Relaxed structures from a DFT study of Ag on Si's site at the 30° Shockley partial in Si (Fd-3m)

They can include metastable forms and reference structures, such as a clean host or a free molecule. Learned potentials proposed many of the starting structures, and made any amorphous part.

The defect in the dipole's cell (AgSi575, charge -1), relaxed in r2SCAN:
576
Lattice="20.5541 -18.8822 0.9265 19.5229 18.8822 -0.7957 0 0 15.3992" pbc="T T T"
Si 11.989 9.034 -0.329
Si 27.569 9.817 -0.257
Si 16.499 5.892 -0.156
Si 25.387 6.664 -0.165
Si 25.363 9.014 -0.181
Si 14.227 9.824 -0.215
Si 14.244 12.195 -0.206
Si 16.552 3.535 -0.086
Si 23.233 3.526 -0.062
Si 23.176 5.879 -0.121
Si 18.725 6.671 -0.126
Si 18.703 9.028 -0.146
Si 20.928 9.808 -0.137
Si 20.934 12.165 -0.113
Si 23.155 12.948 -0.134
Si 16.488 12.97 -0.131
Si 16.537 15.334 -0.062
Si 23.189 15.305 -0.071
Si 21.024 2.739 -0.043
Si 18.787 16.112 -0.03
Si 12.381 -0.412 0.141
Si 18.917 -0.398 0.083
Si 14.552 0.39 0.068
Si 21.123 0.385 0.067
Si 12.421 -2.78 0.267
Si 25.76 -2.754 0.251
Si 10.286 -6.037 0.439
Si 10.283 -3.729 0.437
Si 30.269 -3.515 0.4
Si 30.278 -5.88 0.484
Si 8.047 -6.732 0.558
Si 32.472 -2.707 0.629
Si 5.874 -2.775 0.669
Si 5.953 -0.394 0.846
Si 3.79 0.407 0.936
Si 39.546 -0.403 1.069
Si 37.356 0.403 1.108
Si 4.065 2.762 1.16
Si 6.333 3.528 1.241
Ag 32.831 -0.406 1.294
Si 6.377 5.892 1.316
Si 33.129 3.58 1.449
Si 33.131 5.924 1.485
Si 8.626 6.648 1.514
Si 28.709 6.704 1.623
Si 28.69 9.044 1.638
Si 10.871 9.849 1.568
Si 9.188 -0.626 1.717
Si 10.952 2.694 1.678
Si 30.944 2.766 1.712
Si 13.136 5.883 1.674
Si 26.512 5.885 1.748
Si 15.351 9.039 1.722
Si 13.175 3.519 1.759
Si 26.561 3.531 1.807
Si 19.844 5.882 1.808
Si 15.366 6.675 1.751
Si 22.062 6.662 1.803
Si 22.037 9.016 1.784
Si 17.585 9.818 1.773
Si 24.254 9.796 1.752
Si 24.252 12.145 1.772
Si 17.596 12.18 1.794
Si 19.829 12.957 1.818
Si 17.682 2.745 1.861
Si 24.359 2.738 1.862
Si 19.9 3.526 1.87
Si 19.877 15.316 1.886
Si 22.106 16.106 1.876
Si 15.599 -0.4 2.041
Si 22.279 -0.402 1.982
Si 28.85 -0.385 2.002
Si 11.248 0.368 2.037
Si 17.804 0.392 2.005
Si 24.488 0.384 1.951
Si 17.967 -16.109 2.095
Si 20.191 -15.318 2.078
Si 20.177 -3.536 2.112
Si 15.724 -2.754 2.128
Si 22.395 -2.756 2.118
Si 20.241 -12.96 2.152
Si 15.818 -12.164 2.206
Si 22.47 -12.18 2.166
Si 15.819 -9.814 2.232
Si 22.484 -9.821 2.196
Si 18.035 -9.028 2.193
Si 24.715 -9.045 2.24
Si 18.013 -6.675 2.18
Si 24.702 -6.683 2.22
Si 13.569 -5.908 2.245
Si 20.23 -5.891 2.169
Si 13.527 -3.554 2.193
Si 26.901 -3.537 2.216
Si 26.931 -5.9 2.293
Si 9.169 -2.886 2.328
Si 29.12 -2.719 2.278
Si 29.198 -9.852 2.395
Si 11.388 -9.069 2.354
Si 11.374 -6.731 2.374
Si 31.437 -6.649 2.442
Si 6.941 -5.96 2.501
Si 6.96 -3.621 2.544
Si 30.92 0.515 2.496
Si 33.672 -5.838 2.61
Si 33.673 -3.444 2.611
Si 7.258 0.363 2.694
Si 35.954 -2.723 2.771
Si 2.719 -0.408 2.855
Si 0.532 0.401 2.904
Si 36.183 -0.359 2.999
Si 7.48 2.704 3.148
Si 34.051 0.586 3.167
Si 34.225 2.889 3.381
Si 32.03 6.708 3.432
Si 9.75 3.433 3.534
Si 9.754 5.825 3.472
Si 11.989 9.037 3.519
Si 29.81 3.689 3.565
Si 29.794 6.003 3.557
Si 11.988 6.654 3.571
Si 14.221 9.842 3.625
Si 27.584 9.803 3.59
Si 14.23 12.221 3.626
Si 14.32 2.737 3.725
Si 27.665 2.752 3.735
Si 16.494 5.888 3.692
Si 23.186 5.878 3.725
Si 18.721 6.669 3.723
Si 25.398 6.668 3.678
Si 18.703 9.027 3.7
Si 25.369 9.018 3.666
Si 20.929 9.808 3.71
Si 20.94 12.167 3.731
Si 23.165 12.949 3.711
Si 16.477 12.981 3.711
Si 21.031 2.741 3.804
Si 16.545 3.529 3.764
Si 23.241 3.524 3.783
Si 16.514 15.346 3.768
Si 23.212 15.307 3.771
Si 18.766 16.115 3.817
Si 18.959 -0.396 3.92
Si 25.515 -0.404 3.935
Si 14.441 0.387 3.948
Si 21.164 0.387 3.903
Si 27.688 0.384 3.878
Si 21.277 -16.114 3.994
Si 23.519 -15.322 4.019
Si 19.056 -2.75 4.027
Si 12.229 -0.43 4.046
Si 16.915 -15.269 4.052
Si 23.577 -12.963 4.094
Si 16.932 -12.926 4.116
Si 19.148 -12.154 4.086
Si 19.15 -9.803 4.116
Si 21.371 -9.028 4.118
Si 21.349 -6.673 4.103
Si 16.901 -5.893 4.106
Si 23.572 -5.899 4.13
Si 16.848 -3.54 4.053
Si 23.523 -3.543 4.066
Si 12.415 -2.776 4.123
Si 25.742 -2.753 4.103
Si 25.819 -12.188 4.158
Si 12.507 -9.841 4.25
Si 25.843 -9.82 4.179
Si 14.711 -9.032 4.168
Si 14.691 -6.683 4.158
Si 28.091 -6.656 4.244
Si 28.083 -9.037 4.293
Si 10.244 -5.918 4.295
Si 30.328 -5.824 4.335
Si 10.225 -3.557 4.299
Si 30.342 -3.43 4.267
Si 8.045 -6.732 4.408
Si 5.917 -2.795 4.51
Si 32.623 -2.67 4.592
Si 6.135 -0.433 4.632
Si 3.929 0.39 4.737
Si 39.471 -0.399 4.933
Si 30.897 0.637 4.884
Si 32.982 -0.342 5.045
Si 37.27 0.408 4.98
Si 4.086 2.754 4.998
Si 6.348 3.519 5.073
Si 6.387 5.888 5.156
Si 33.124 3.668 5.313
Si 30.927 2.902 5.438
Si 33.132 5.99 5.358
Si 8.632 6.648 5.358
Si 10.873 9.851 5.417
Si 10.925 2.679 5.542
Si 13.127 5.872 5.525
Si 28.701 6.712 5.518
Si 28.688 9.05 5.512
Si 13.161 3.503 5.612
Si 26.503 5.892 5.604
Si 15.359 6.672 5.596
Si 22.065 6.661 5.647
Si 15.348 9.039 5.56
Si 22.037 9.014 5.631
Si 17.584 9.816 5.616
Si 24.254 9.793 5.6
Si 24.249 12.142 5.625
Si 17.598 12.178 5.631
Si 17.687 2.745 5.706
Si 24.349 2.742 5.721
Si 19.904 3.527 5.716
Si 26.549 3.539 5.653
Si 19.846 5.882 5.654
Si 19.832 12.957 5.66
Si 19.883 15.315 5.72
Si 22.115 16.107 5.712
Si 15.634 -0.4 5.846
Si 28.947 -0.362 5.758
Si 17.83 0.393 5.825
Si 20.185 -15.317 5.936
Si 22.242 -0.402 5.866
Si 24.436 0.387 5.852
Si 17.957 -16.109 5.959
Si 20.237 -12.959 6.004
Si 22.466 -12.174 6.019
Si 22.486 -9.814 6.046
Si 18.039 -9.02 6.047
Si 18.012 -6.669 6.036
Si 20.228 -5.889 6.023
Si 13.533 -3.558 6.041
Si 20.173 -3.535 5.966
Si 15.729 -2.754 5.97
Si 22.389 -2.755 5.972
Si 11.095 0.347 5.986
Si 15.829 -12.142 6.06
Si 15.823 -9.798 6.087
Si 24.719 -9.035 6.092
Si 24.712 -6.672 6.069
Si 13.574 -5.91 6.087
Si 26.945 -5.882 6.141
Si 26.914 -3.516 6.061
Si 29.149 -2.696 6.13
Si 29.202 -9.851 6.243
Si 11.387 -9.071 6.18
Si 11.377 -6.734 6.175
Si 31.442 -6.647 6.299
Si 9.144 -2.877 6.305
Si 6.936 -5.964 6.354
Si 6.943 -3.627 6.421
Si 33.684 -5.873 6.485
Si 33.715 -3.498 6.542
Si 35.985 -2.751 6.648
Si 2.774 -0.405 6.642
Si 7.101 0.391 6.643
Si 0.578 0.399 6.7
Si 36.158 -0.388 6.913
Si 9.148 -0.624 6.958
Si 7.452 2.722 7.016
Si 33.954 0.431 7.059
Si 34.164 2.792 7.194
Si 9.747 5.83 7.325
Si 32.023 6.738 7.302
Si 9.735 3.442 7.388
Si 29.848 3.567 7.43
Si 29.825 5.922 7.417
Si 11.985 6.652 7.42
Si 11.991 9.033 7.367
Si 27.569 9.818 7.442
Si 16.5 5.891 7.536
Si 25.386 6.666 7.533
Si 18.703 9.028 7.546
Si 25.363 9.015 7.518
Si 14.23 9.819 7.476
Si 14.252 12.188 7.484
Si 14.334 2.737 7.571
Si 27.661 2.767 7.581
Si 16.553 3.534 7.61
Si 23.231 3.528 7.637
Si 23.175 5.881 7.579
Si 18.726 6.671 7.57
Si 20.929 9.806 7.558
Si 20.934 12.164 7.58
Si 23.156 12.946 7.561
Si 16.496 12.959 7.562
Si 16.553 15.318 7.628
Si 23.19 15.303 7.622
Si 27.828 0.419 7.683
Si 21.021 2.741 7.657
Si 18.798 16.107 7.665
Si 21.292 -16.117 7.837
Si 12.383 -0.412 7.84
Si 18.913 -0.396 7.786
Si 25.622 -0.396 7.756
Si 14.554 0.389 7.767
Si 21.116 0.387 7.77
Si 16.865 -15.311 7.905
Si 23.532 -15.326 7.858
Si 23.582 -12.966 7.937
Si 19.133 -12.172 7.939
Si 16.838 -3.535 7.906
Si 23.529 -3.537 7.913
Si 19.046 -2.749 7.879
Si 16.91 -12.955 7.97
Si 25.824 -12.195 8.002
Si 19.145 -9.815 7.966
Si 25.845 -9.825 8.026
Si 14.706 -9.028 8.023
Si 21.369 -9.032 7.969
Si 14.68 -6.68 8.013
Si 21.352 -6.675 7.952
Si 16.891 -5.889 7.959
Si 23.578 -5.894 7.978
Si 12.422 -2.78 7.966
Si 25.755 -2.748 7.951
Si 12.488 -9.804 8.112
Si 28.083 -9.041 8.141
Si 28.086 -6.66 8.095
Si 10.287 -6.039 8.139
Si 10.284 -3.73 8.137
Si 30.325 -3.443 8.132
Si 30.322 -5.834 8.191
Si 8.047 -6.732 8.257
Si 5.876 -2.778 8.365
Si 32.599 -2.708 8.487
Si 5.96 -0.396 8.536
Si 3.799 0.407 8.621
Si 39.562 -0.408 8.751
Si 37.373 0.398 8.796
Si 4.069 2.761 8.857
Si 6.335 3.527 8.938
Si 32.828 -0.375 8.984
Si 6.378 5.892 9.014
Si 33.122 3.608 9.163
Si 33.133 5.947 9.197
Si 8.627 6.646 9.212
Si 28.699 6.722 9.337
Si 28.685 9.058 9.347
Si 10.875 9.84 9.266
Si 9.188 -0.627 9.414
Si 10.952 2.692 9.376
Si 30.914 2.87 9.387
Si 13.137 5.879 9.371
Si 15.368 6.667 9.445
Si 15.357 9.028 9.413
Si 13.175 3.516 9.457
Si 26.552 3.542 9.511
Si 19.842 5.884 9.508
Si 26.505 5.895 9.452
Si 22.061 6.664 9.503
Si 22.036 9.017 9.484
Si 17.588 9.81 9.469
Si 24.253 9.797 9.452
Si 24.25 12.146 9.471
Si 17.604 12.169 9.49
Si 19.835 12.951 9.515
Si 17.682 2.747 9.561
Si 24.353 2.743 9.565
Si 19.9 3.529 9.57
Si 19.885 15.308 9.583
Si 22.113 16.103 9.572
Si 15.598 -0.398 9.743
Si 22.27 -0.4 9.688
Si 28.838 -0.377 9.675
Si 11.247 0.366 9.735
Si 17.802 0.394 9.707
Si 24.474 0.389 9.661
Si 17.968 -16.116 9.796
Si 20.193 -15.32 9.776
Si 20.174 -3.536 9.812
Si 15.724 -2.752 9.83
Si 22.39 -2.754 9.816
Si 20.241 -12.963 9.851
Si 15.822 -12.157 9.912
Si 22.47 -12.18 9.865
Si 15.82 -9.809 9.935
Si 22.485 -9.82 9.895
Si 18.036 -9.026 9.894
Si 24.718 -9.042 9.94
Si 18.012 -6.673 9.88
Si 24.706 -6.68 9.918
Si 13.568 -5.904 9.947
Si 20.229 -5.891 9.869
Si 13.526 -3.552 9.894
Si 26.9 -3.528 9.914
Si 26.937 -5.892 9.993
Si 9.168 -2.886 10.027
Si 29.125 -2.708 9.994
Si 30.907 0.606 9.991
Si 29.2 -9.853 10.094
Si 11.385 -9.061 10.067
Si 11.372 -6.724 10.08
Si 31.448 -6.66 10.147
Si 6.941 -5.961 10.201
Si 6.959 -3.621 10.243
Si 33.699 -5.904 10.33
Si 33.743 -3.539 10.39
Si 7.256 0.361 10.392
Si 36.013 -2.774 10.489
Si 2.743 -0.411 10.539
Si 0.563 0.397 10.582
Si 36.304 -0.42 10.71
Si 34.136 0.37 10.827
Si 7.479 2.702 10.846
Si 34.205 2.75 11.031
Si 32.034 6.704 11.148
Si 9.749 3.429 11.232
Si 9.753 5.82 11.171
Si 11.99 9.025 11.219
Si 29.806 3.703 11.283
Si 29.793 6.013 11.267
Si 11.988 6.646 11.269
Si 14.231 9.804 11.326
Si 27.581 9.806 11.3
Si 14.252 12.167 11.337
Si 14.319 2.738 11.426
Si 27.662 2.762 11.436
Si 16.494 5.888 11.393
Si 23.183 5.881 11.428
Si 18.721 6.669 11.424
Si 25.395 6.671 11.385
Si 18.702 9.027 11.402
Si 25.366 9.021 11.369
Si 20.928 9.808 11.411
Si 20.94 12.166 11.434
Si 16.493 12.949 11.416
Si 23.164 12.949 11.413
Si 21.03 2.742 11.506
Si 16.545 3.53 11.465
Si 23.24 3.526 11.488
Si 16.543 15.307 11.492
Si 23.212 15.307 11.473
Si 18.787 16.102 11.52
Si 18.957 -0.394 11.624
Si 25.534 -0.401 11.629
Si 14.439 0.388 11.649
Si 21.162 0.389 11.61
Si 27.713 0.395 11.577
Si 21.283 -16.117 11.691
Si 16.887 -15.32 11.749
Si 23.522 -15.323 11.716
Si 19.055 -2.749 11.728
Si 12.227 -0.428 11.747
Si 16.917 -12.963 11.816
Si 23.577 -12.964 11.792
Si 19.136 -12.175 11.786
Si 19.143 -9.818 11.815
Si 21.365 -9.036 11.816
Si 21.345 -6.679 11.801
Si 16.9 -5.893 11.807
Si 23.57 -5.901 11.827
Si 16.847 -3.54 11.754
Si 23.517 -3.544 11.762
Si 12.413 -2.774 11.824
Si 25.734 -2.752 11.8
Si 25.818 -12.19 11.856
Si 25.842 -9.823 11.878
Si 14.712 -9.031 11.871
Si 14.691 -6.682 11.859
Si 28.088 -6.664 11.943
Si 12.509 -9.843 11.958
Si 28.081 -9.044 11.991
Si 10.241 -5.913 11.999
Si 30.327 -5.844 12.034
Si 10.222 -3.553 12.001
Si 30.343 -3.456 11.972
Si 8.043 -6.729 12.113
Si 5.916 -2.795 12.211
Si 32.633 -2.736 12.307
Si 6.134 -0.433 12.334
Si 3.927 0.388 12.439
Si 30.977 0.584 12.455
Si 39.543 -0.414 12.617
Si 33.047 -0.422 12.744
Si 37.373 0.394 12.662
Si 4.085 2.752 12.698
Si 6.347 3.515 12.772
Si 6.384 5.882 12.855
Si 33.154 3.575 12.999
Si 33.146 5.921 13.046
Si 30.948 2.839 13.113
Si 8.63 6.641 13.056
Si 10.87 9.837 13.115
Si 10.924 2.68 13.242
Si 13.126 5.871 13.227
Si 28.707 6.702 13.234
Si 28.691 9.043 13.218
Si 13.159 3.503 13.313
Si 26.505 5.891 13.307
Si 15.36 6.666 13.302
Si 15.351 9.031 13.272
Si 22.035 9.016 13.334
Si 17.585 9.812 13.324
Si 24.251 9.795 13.303
Si 24.246 12.144 13.328
Si 17.602 12.173 13.346
Si 29.012 -0.371 13.424
Si 17.686 2.747 13.408
Si 24.355 2.74 13.423
Si 19.903 3.528 13.418
Si 26.556 3.539 13.362
Si 19.845 5.883 13.356
Si 22.062 6.663 13.35
Si 19.834 12.954 13.366
Si 19.887 15.313 13.432
Si 22.118 16.107 13.417
Si 15.632 -0.4 13.547
Si 17.828 0.394 13.527
Si 20.188 -15.319 13.631
Si 22.257 -0.402 13.564
Si 24.458 0.385 13.554
Si 17.966 -16.121 13.654
Si 20.237 -12.963 13.703
Si 22.465 -12.177 13.718
Si 22.483 -9.818 13.745
Si 18.036 -9.029 13.746
Si 18.011 -6.675 13.734
Si 20.228 -5.892 13.721
Si 13.532 -3.557 13.742
Si 20.174 -3.537 13.665
Si 15.729 -2.754 13.67
Si 22.39 -2.756 13.672
Si 11.091 0.348 13.687
Si 15.826 -12.163 13.757
Si 15.821 -9.813 13.784
Si 24.715 -9.041 13.79
Si 24.707 -6.678 13.766
Si 13.573 -5.91 13.788
Si 26.938 -5.892 13.837
Si 26.9 -3.523 13.75
Si 29.13 -2.716 13.816
Si 29.197 -9.861 13.942
Si 11.387 -9.072 13.883
Si 11.376 -6.734 13.876
Si 31.436 -6.666 14
Si 9.141 -2.874 14.007
Si 6.933 -5.961 14.058
Si 6.941 -3.624 14.124
Si 33.69 -5.918 14.171
Si 33.711 -3.565 14.242
Si 35.983 -2.77 14.34
Si 7.094 0.392 14.348
Si 2.776 -0.406 14.353
Si 0.582 0.395 14.415
Si 36.267 -0.412 14.553
Si 9.143 -0.622 14.662
Si 34.096 0.313 14.744
Si 7.449 2.722 14.718
Si 34.185 2.7 14.898
Si 9.746 5.83 15.026
Si 32.033 6.708 14.984
Si 9.733 3.441 15.089
Si 29.886 3.497 15.141
Si 29.845 5.869 15.113
Si 11.983 6.653 15.122
Si 14.332 2.737 15.272
Si 27.679 2.752 15.28
Si 27.886 0.408 15.376
Si 21.289 -16.119 15.537
Si 25.663 -0.401 15.45
Si 16.859 -15.326 15.599
Si 23.528 -15.331 15.558
Si 23.577 -12.973 15.636
Si 19.131 -12.177 15.637
Si 16.839 -3.538 15.604
Si 23.532 -3.537 15.612
Si 19.047 -2.751 15.579
Si 16.911 -12.969 15.668
Si 25.817 -12.207 15.701
Si 19.144 -9.819 15.665
Si 25.832 -9.842 15.725
Si 14.705 -9.036 15.718
Si 21.368 -9.034 15.668
Si 14.68 -6.686 15.71
Si 21.353 -6.676 15.651
Si 16.89 -5.892 15.657
Si 23.579 -5.896 15.677
Si 12.493 -9.827 15.801
Si 28.065 -9.067 15.839
Si 28.058 -6.697 15.792
